Computed values

Task: estimate the r2SCAN result for LaCu2AlSn in P4/nmm, #129.
Answer: absorption of a small sphere in water (400 to 700 nm) 18 μm²/μm³ and absorption of a small sphere in water (700 to 1350 nm) 7.7 μm²/μm³